When Pt2InBi in P-6m2 is calculated with DFT-r2SCAN, the compression modulus is 126 GPa.
We ran r2SCAN+rVV10 on Ba4Hf3S10 in I4/mmm, #139 and found that its compression modulus is 73 GPa.